1. rhombohedral Y$_{5}$P in R$\bar{3}$m: DFT (r2SCAN) ΔH$_{f}$ -0.5 eV/atom
2. GdNiO2 in P4/mmm, at 8 GPa: PBEsol+DMFT (remark: 4f levels left out) calculated E$_{g}$ 0.0 eV
3. B-Ta$_{2}$O$_{5}$ in C2/c: MACE-MPA-0 (machine-learned potential) ΔH$_{f}$ -3.0 eV/atom [measured: Ta2O5 (phase not stated): formation enthalpy = -2100 kJ/mol (298 K)]
4. cinnabar-type HgO, ε$_{biax}$ = -0.75% in the (10$\bar{1}$0) plane: vdW-DF-C09 electron effective mass m* 1.73 mₑ
5. triclinic C$_{2}$H$_{8}$ClNOSn in P$\bar{1}$: G0W0+BSE E$_{b}$^exc of the direct-exciton ground state 1.517 eV, E$_{opt}$ (first bright exciton) 4.285 eV, BSE refractive index at 589 nm 1.705
6. trigonal CaSbAsO$_{6}$ in P312: vdW-DF electron effective mass m* 0.43 mₑ
7. trigonal Hf$_{2}$Ni$_{3}$CuAl$_{2}$ in P3m1: OFR2 (remark: doubtful: it includes the strain energy of another functional's geometry) ΔH$_{f}$ -0.6 eV/atom
8. monoclinic MgCdMo$_{2}$O$_{8}$ in P2: PET-OMat-S (machine-learned potential) (remark: without LO-TO splitting) maximum zone-center phonon frequency (no LO-TO splitting) 808 cm^-1
9. orthorhombic Pb$_{4}$Sn$_{3}$S$_{7}$ in Imm2, under uniaxial strain of -3% in the [100] direction: PET-OMat-S (machine-learned potential) cell volume per atom 26 Å3/atom
10. tetragonal La$_{3}$YIn$_{4}$ in P4/mmm: DFT (PBEsol) cell volume per atom 28 Å3/atom
11. tetragonal MnCo$_{2}$Ni$_{9}$ in I4/mmm, 67% unlike-species pairs, I4/mmm ordering: DFT (r2SCAN) D$_{calc}$ 8.980 g/cm³, ⟨d$_{NN}$⟩ 2.467 Å, lattice parameter a 4.957 Å, c-axis lattice parameter 21.10 Å
12. cubic PtSn in Pm$\bar{3}$m: LDA (VWN) (remark: doubtful: it includes the strain energy of another functional's geometry) relative total energy (P63/mmc phase taken as zero) 379.4 meV atom⁻¹
13. rhombohedral Sn$_{3}$PtS$_{7}$Te in R3m, under uniaxial strain of +3% in the [0001] direction: LC-ωPBE calculated lowest direct bandgap 5.588 eV
14. Sb3Al2N3P2 in Cm: DFT (PBEsol) ΔH$_{f}$ -0.1 eV/atom
15. tetragonal MgHfPtZn in P4$_{2}$/mmc: HSE12s calculated E$_{g}$ 0.0 eV
16. Rb2MgHgF6 in Fm-3m: vdW-DF-cx (remark: doubtful) hole eff. mass (directional harmonic avg.) 4.088 mₑ
17. hexagonal RhCo$_{3}$ in P$\bar{6}$m2, under uniaxial strain of +1% in the [0001] direction: r2SCAN+rVV10 near-Fermi-level density of states (DOS, window half-width ≈ 0.2 eV) 0.785 states/eV per atom, average Fermi velocity 3.882 10⁵ m/s, spin polarisation near the Fermi level -60.99 %, highest spin moment of any atom 1.931 Bohr magnetons
18. triclinic C$_{6}$H$_{6}$In$_{2}$F$_{2}$Se$_{4}$ in P$\bar{1}$, external pressure of 1 GPa: r2SCANh calculated lowest direct bandgap 3.812 eV
19. VReFe4 in F-43m, +2% biaxial strain in the (001) plane: vdW-DF2 near-Fermi-level density of states (DOS, window half-width ≈ 0.2 eV) 1.668 states/eV per atom, spin polarisation near the Fermi level 2.87 %, highest spin moment of any atom 1.423 Bohr magnetons
20. tetragonal Nb$_{8}$Mo in I4/mmm: DFT (r2SCAN) C33 269.6 GPa, C44 7.34 GPa, Hill-averaged Poisson ratio 0.442
21. hexagonal Ti$_{3}$Nb$_{3}$Ge$_{2}$Si in P$\bar{6}$2m: DFT (r2SCAN) ΔH$_{f}$ -0.7 eV/atom
22. double perovskite NaLa$_{2}$TaO$_{6}$, ε$_{biax}$ = +0.8% in the (100) plane: DFT (PBEsol) (remark: doubtful) electron effective mass m* 2.36 mₑ
23. gray As in R$\bar{3}$m, under uniaxial strain of +3% in the [11$\bar{2}$0] direction: r2SCAN+D3(BJ) (remark: doubtful: the k-mesh, or the interpolation on it, may be too coarse) near-Fermi-level density of states (DOS, window half-width ≈ 0.2 eV) 0.071 states/eV per atom
24. Tl6WO12 in R-3, +2.25% shear strain between [11-20] and [0001]: DFT (PBEsol) median ħω of optical transitions 3.823 eV, strain energy E$_{s}$ 0.964 meV atom⁻¹, shear stress τ 1.028 GPa
25. monoclinic K$_{2}$Al$_{2}$S$_{3}$Te in C2, using the Ag$_{2}$Al$_{2}$S$_{3}$Te cell parameters: hybrid DFT (HSE06) ⟨d$_{NN}$⟩ 2.386 Å, average distance from the K site to its 4 nearest neighbors 2.964 Å
26. TiV2W in Immm: DFT (PBEsol) cell volume per atom 14 Å3/atom
27. monoclinic YAlCl$_{6}$ in C2: rev-vdW-DF2 (remark: doubtful) electron effective mass m* 1.23 mₑ
28. orthorhombic KNaTa$_{2}$O$_{6}$ in Amm2, external pressure of 7.5 GPa: DFT (PBEsol) lattice parameter a 7.848 Å, b-axis lattice constant 5.551 Å, c-axis lattice parameter 5.551 Å, D$_{calc}$ 7.141 g/cm³, ⟨d$_{NN}$⟩ 2.118 Å, d$_{min}$(O–first shell) 1.946 Å
29. monoclinic Cu$_{4}$Zn$_{2}$SiGeSe$_{6}$Te$_{2}$ in Pm, +1.8% [010]/[100] shear strain: DFT (r2SCAN) strain energy E$_{s}$ 0.771 meV atom⁻¹, shear stress τ 0.609 GPa
30. In2B2NAs3 in Amm2: DFT (PBEsol) near-Fermi-level density of states (DOS, window half-width ≈ 0.2 eV) 0.459 states/eV per atom
31. tetragonal Ca$_{4}$Bi$_{2}$O in I4/mmm, under uniaxial strain of +1% in the [100] direction: DFT (PBEsol) electron effective mass m* 0.20 mₑ
32. hexagonal U$_{2}$NiZnSn$_{2}$ in P$\bar{6}$m2: DFT (r2SCAN) near-Fermi-level density of states (DOS, window half-width ≈ 0.2 eV) 0.818 states/eV per atom, spin polarisation near the Fermi level 38.33 %, highest spin moment of any atom 2.839 Bohr magnetons